Simulation summary

With PBEsol, we obtain for cubic ordered InSb0.75P0.25 (P-43m) a bulk elastic modulus of 47 GPa. With LDA, we obtain for trigonal MoHfSnSe6 (P3m1) a density of states within about 0.2 eV of the Fermi energy of 0.249 states/eV per atom. With HSE06, we obtain for CsCl-type cobalt monosilicide (Pm-3m) a magnetic moment per atom of 0.5 μ_B/atom. With GW (G0W0@PBE), we obtain for CaAl2HfO6 (P4/mmm) a theoretical energy gap of 3.7 eV. With PET-OMat-S (machine-learned potential), we obtain for monoclinic GaBiS3 (P21/m) (remark: without LO-TO splitting) a highest-frequency Γ mode without LO–TO splitting of 397 cm⁻¹. With r2SCAN, we obtain for monoclinic TiCSi2O8 (C2) (remark: doubtful) an electron effective mass of 5.52 m_0. Calculations on Mg2Zn3O5 (R3m) (-3% uniaxial strain along [0001], other dimensions held) with PBEsol+D3 yield a directionally averaged hole effective mass (harmonic mean) of 0.829 m_0, an elastic strain energy of 7.106 meV atom⁻¹ and a longitudinal stress in uniaxial tension (+) or compression (−) of -6.467 GPa. Calculations on HgMgS2 (Cm) with PBE yield an average Mg-site bond length (4 nearest neighbors) of 2.479 Å.